Calculated properties

DFT-r2SCAN gives hydrogen interstitial defect in a-In-Ti-O, In/Ti = 5/1 (charge +1, H bonded to an O whose In neighbours lie at 2.15, 2.23, 2.32 Å, next O at 1.82 Å from the H) (remark: a learned potential made the glass; this method's wavenumbers just missed their lab check) a harmonic O-H stretch wavenumber of 3184 cm-1, a O-H bond length of 0.994 Å and a Bader charge of H of 0.61 e.
DFT-r2SCAN predicts that interstitial H in amorphous In-Sn oxide (In:Sn = 9:1) (charge +1, as a hydroxyl whose O is bonded to In at 2.21 Å, In at 2.32 Å, In at 2.35 Å, with the next O 1.75 Å from H) (remark: a learned potential made the glass; this method's wavenumbers just missed their lab check) has a harmonic O-H stretch wavenumber of 3254 cm-1, a O-H bond length of 0.988 Å and a Bader charge of H of 0.60 e.
DFT-r2SCAN gives hydrogen interstitial defect in a-In-Si-O, In/Si = 5/1 (charge +1, H bonded to an O whose In neighbours lie at 2.23, 2.31, 2.44 Å, next O at 2.5 Å from the H) (remark: a learned potential made the glass; this method's wavenumbers just missed their lab check) a harmonic O-H stretch wavenumber of 3701 cm-1, a O-H bond length of 0.969 Å and a Bader charge of H of 0.58 e.
DFT-r2SCAN gives hydrogen interstitial defect in a-In-Mg-O, In/Mg = 5/1 (charge -1, H bonded to an O whose In neighbours lie at 2.19, 2.26, 2.64 Å, next O at 2.12 Å from the H) (remark: a learned potential made the glass; this method's wavenumbers just missed their lab check) a harmonic O-H stretch wavenumber of 3491 cm-1, a O-H bond length of 0.980 Å and a Bader charge of H of 0.59 e.
DFT-r2SCAN predicts that H interstitial in 1:1:1 (In:Ga:Mg) amorphous In-Ga-Mg oxide (q = +1, H attached to an O that binds Mg at 2.00 Å, Mg at 2.00 Å and In at 2.22 Å, with the second-nearest O 1.85 Å from H) (remark: a learned potential made the glass; this method's wavenumbers just missed their lab check) has a harmonic O-H stretch wavenumber of 3486 cm-1, a O-H bond length of 0.975 Å and a Bader charge of H of 0.58 e.
DFT-r2SCAN predicts that hydrogen interstitial defect in a-In-Al-O, In/Al = 2/1 (charge +1, H bonded to an O whose In neighbours lie at 2.25, 2.37, 2.40 Å, next O at 2.2 Å from the H) (remark: a learned potential made the glass; this method's wavenumbers just missed their lab check) has a harmonic O-H stretch wavenumber of 3676 cm-1, a O-H bond length of 0.969 Å and a Bader charge of H of 0.56 e.
DFT-r2SCAN gives H interstitial in 4:1:1 (In:Sn:Zn) amorphous In-Sn-Zn oxide (charge +1, H bonded to an O whose In neighbours lie at 2.10, 2.19, 2.29 Å, next O at 1.57 Å from the H) (remark: a learned potential made the glass; this method's wavenumbers just missed their lab check) a harmonic O-H stretch wavenumber of 2756 cm-1, a O-H bond length of 1.012 Å and a Bader charge of H of 0.63 e.
DFT-r2SCAN gives interstitial H in amorphous In2O3 (in cells of 150 atoms) (charge -1, H bonded to an O whose In neighbours lie at 2.23, 2.27, 2.31 Å, next O at 1.97 Å from the H) (remark: a learned potential made the glass; this method's wavenumbers just missed their lab check) a harmonic O-H stretch wavenumber of 3605 cm-1, a O-H bond length of 0.970 Å and a Bader charge of H of 0.57 e.
DFT-r2SCAN gives hydrogen interstitial defect in a-In-Sb-O, In/Sb = 5/1 (+1 charge state, Sb–OH–In hydroxyl, d(Sb–O) = 2.01 Å, d(In–O) = 2.23 Å, d(H···O) = 1.79 Å to the next O) (remark: a learned potential made the glass; this method's wavenumbers just missed their lab check) a harmonic O-H stretch wavenumber of 3218 cm-1, a O-H bond length of 0.989 Å and a Bader charge of H of 0.61 e.